one Ta atom on free-standing monolayer 1T-ZrS2 with two S vacancies, one in each face and as close as they can be, at the transition state for passing through by r²SCAN+rVV10 → vertical distance from the sheet midplane 1.44 Å, Bader charge on the Ta atom 1.00 e, μ_Ta (Hirshfeld) 0.70 μB, net spin magnetization 1 μB, closest Ta–S distance 2.30 Å, closest Ta–Zr distance 2.85 Å
(101)-oriented α-cristobalite SiO2 with 4.9 single surface silanol groups per square nanometer, etch step (*O)3Sn(OH) + HF(g) → (*O)3SnF + H2O(g) (HF replacing OH; Sn in place of the reacting Si atom), 1.63 nm² cell by HSE06-D3(BJ)//r²SCAN+rVV10 (remark: the saddle covers only a later part of the step) → calculated band gap of the thin slab at the transition state, including surface states 5.85 eV
clean (0001) surface of ruthenium, dicarbonyl(cyclopentadienyl)cobalt adsorbed, 1.01 nm² cell, gas at 10 Pa by transition-state theory on r²SCAN+rVV10 → log₁₀ of the equilibrium fractional surface coverage of the undissociated molecule at 250 °C, reactions excluded 0.0
gaseous AlCl3(NHMe2), name: trichloro(dimethylamine)aluminium by r²SCAN-D4//ωB97X-D3(BJ) (remark: not checked against measurements; the ion is at best metastable) → vertical detachment energy (VDE) of the anion 1.66 eV
Al(N(CH3)2)3* on Al/Ni-terminated NiAl(110) by optB88-vdW//rev-vdW-DF2 (remark: the same calculation in rev-vdW-DF2 missed its lab check on binding energies) → ΔG_ads (harmonic approximation, 200 °C, 10 Pa) -1.16 eV, ΔG_ads (harmonic approximation, 300 °C, 10 Pa) -0.85 eV, ΔG_ads (harmonic approximation, 400 °C, 10 Pa) -0.55 eV
Al2O3 on In0.5Ga0.5As(001) with cation termination, O atom (bonded to 3 Al at 1.77 to 1.92 Å; 5.5 Å from the defect's centre; 5.2 Å into the amorphous Al2O3 from the interface) at an O vacancy (charge 0; 5.8 Å into the amorphous Al2O3 from the interface) in a stack by PBEsol ΔSCF on HSE06 geometries (remark: atoms' shifts narrowly missed their lab check; one small model of the interface; the alloy is an ordered stand-in; not converged with the cell's size) → O 1s binding energy shift with respect to the same atom without the defect 0.22 eV, contribution of initial-state effects to the oxygen 1s XPS shift compared with the same atom without the defect 0.19 eV
Si (space group Fd-3m), in shear on (110) along [1-10], other stresses relaxed by DFT-PBEsol (remark: the same calculation in r2SCAN missed its lab check) → theoretical shear strength at the first true-stress peak 7.45 GPa
one Ni atom in Rh(111) (substitutional site, top surface layer) by RPBE on rescaled rev-vdW-DF2 geometries (remark: the same calculation in rev-vdW-DF2 missed its lab check on pure metals) → E_f(Ni_Rh) referenced to solid Rh and FM bulk Ni 0.08 eV, energy change on moving the impurity to this site from an equivalent site 4.3 Å below the surface -0.16 eV
Hf0.5Zr0.5O2 (Pca2₁) doped with Si at 6.25% of the cation sublattice, stress-free, one quasi-random Hf15Zr15Si2O64 cell, uniform polarization reversal with oxygen crossing the cation planes, through Pbcm by r²SCAN+rVV10 (remark: not checked against measurements) → activation barrier for ferroelectric switching 182.5 meV per formula unit, ΔE between final and initial polarization states, E_final − E_initial, with dopants kept on their original sites 0.1 meV per formula unit, spontaneous polarisation along c, taken as half the switched charge 81.1 μC/cm²
Ru at the Σ3 symmetric tilt GB (coherent twin, plane (112), axis [1-10]) in bcc Mo, substituting for Mo, 1.37 solute atoms per nm² by PBEsol + Landauer transport (remark: the same calculation in r2SCAN missed its lab check on pure metals' clean boundaries; may not be converged) → excess specific resistance relative to the clean boundary -0.001 fΩ m², areal resistance 0.648 fΩ m², mean electron reflection probability 44.6 %, Landauer G/A 0.6877 ×10¹⁵ S/m²
Si(OH)3-OSi(OH)3 cluster model of SiO2 at the first transition state of silicon–oxygen bond scission by OH⁻ in water, 1 further explicit water, etchant at 1 mol/L, associative path; at this point: Si-O forms by B3LYP-D4/C-PCM → Si-O bond distance (bond to the leaving group) 1.649 Å, imaginary frequency (absolute value) 223 cm-1, Si-O distance (forming bond) 2.314 Å, angle between the forming bond and the leaving-group bond 83 deg
4H-SiC (space group P63mc), C on Si's site next to interstitial H, 4H polytype, charge +1, Cs symmetry, local vibrational mode: the 2nd highest of 6 by DFT (r2SCAN) (remark: may lie within the host's longitudinal optical band) → harmonic vibrational wavenumber 1004 cm-1, harmonic wavenumber for a supercell of 96 lattice sites with single-k-point sampling 1002 cm-1, harmonic LVM frequency ω after D-for-H substitution at the defect 998 cm-1, harmonic wavenumber ν̃ with the defect's carbon-12 atom replaced by carbon-13 989 cm-1
B2 AlSc (space group Pm-3m, no. 221), (110) top surface, current in that plane and perpendicular to [001], single crystal with fully diffuse surfaces by r²SCAN + a Boltzmann size-effect model (remark: not checked against measurements; its bulk resistivity comes from a calculation that missed its lab check) → electrical resistivity as a 5 nm thin film at 295 K 33.3 μΩ cm, electrical resistivity as a 10 nm thin film at 295 K 24.2 μΩ cm, electrical resistivity as a 20 nm thin film at 295 K 19.2 μΩ cm
a-In–Ga–Zn–O with cation ratio In:Ga:Zn = 2:1:1, Ga atom (bonded to 4 O; 2.91 Å from the defect) at interstitial H (charge +1; as a hydroxyl; nearest metals Ga at 2.4 Å, In at 2.7 Å, In at 2.8 Å, Ga at 2.9 Å and Zn at 3.0 Å) by DFT (r2SCAN) (remark: such values missed their lab check; a learned potential made the glass) → ⁷¹Ga quadrupole coupling C_Q (eQV_zz/h) 14.2 MHz, EFG asymmetry parameter η 0.72
gaseous Al(acac)Cl2, 10 Pa in 100 Pa of N2, acac: acetylacetonate by unimolecular rate theory on CCSD(T)//PBE0-D3(BJ) (remark: the same calculation in ωB97M-V missed its lab check on main-group rates; faster routes may be missing) → common logarithm of the upper bound to the total one-step unimolecular thermal decomposition rate in s⁻¹ at 100 °C -29.5, common logarithm of the upper bound to the total one-step unimolecular thermal decomposition rate in s⁻¹ at 200 °C -18.8, common logarithm of the upper bound to the total one-step unimolecular thermal decomposition rate in s⁻¹ at 300 °C -12.7, common logarithm of the upper bound to the total one-step unimolecular thermal decomposition rate in s⁻¹ at 400 °C -8.7, T(k_tot,upper = 0.01 s⁻¹) for one-step unimolecular decomposition 670 °C
gas-phase dissociation HfCl3(OtBu) → HfCl2(OtBu) + Cl by B2GP-PLYP-D3(BJ)//ωB97X-D3(BJ) (remark: not checked against measurements) → energy required to break the bond at T = 0 K 5.35 eV